Formula, Symmetry, System, Method, Remark, Result, expt.
Mn2CuAl, Pmmm, +0.75% shear strain between [010] and [100], GGA-PBEsol, -, avg. NN distance rNN 2.561 Å; min. Cu–1NN distance 2.556 Å; maximum distance from Cu to its first-shell neighbors 2.679 Å, -
tetragonal Cs2 Cu1 F4, I4/mmm, -, LAK, -, theoretical band-gap energy 0.18 eV, -
KAu3S2, C2/m, -, GGA-PBE, -, volume per atom 28.3 A^3/atom, -
trigonal Be1 Cd1 Te3 Zn1, P3m1, -, RPBE+D3, -, orientationally averaged effective hole mass (harmonic average) 0.274 mₑ, -
monoclinic Co1 Fe2 Mn1 Ni2, P2/m, -, GGA-PBE, -, volume per atom 11.7 A^3/atom, -
trigonal Se4 Sn3 Te2, P-3m1, -1% biaxial strain in the (0001) plane, PBE+D3(BJ), -, E(ε) − E(0) 1.560 meV per atom; direction-averaged in-plane stress σip (positive for tension) -0.935 GPa, -
Au2Sn, P63/mmc, -, GGA-PBE, -, N(E) within ~0.2 eV of EF 0.350 states/eV per atom, -
monoclinic Hf1 O4 Zr1, P2_1/m, -0.8% biaxial strain in the (001) plane, GGA-PBEsol, doubtful, orientationally averaged effective hole mass (harmonic average) 1.892 mₑ, -
InPt, Pm-3m, -, r²SCAN, -, N(E) within ~0.2 eV of EF 0.331 states/eV per atom; Fermi velocity averaged over the Fermi surface 10.94 10⁵ m/s, -
tetragonal Bi1 Se1 Te1 Tl1, P4/mmm, -, GGA-PBE, -, volume per atom 31.5 A^3/atom, -
cubic I1 Na1, Fm-3m, -, PBE0@PBE, -, theoretical band-gap energy 5.40 eV, "band gap 5.9 eV (rock salt, mostly low-temperature values)"
tetragonal O5 Sn1 W1, I4mm, at 6 GPa, PET-MAD-S 1.6 (machine-learned potential), -, volume per atom 17.5 A^3/atom, -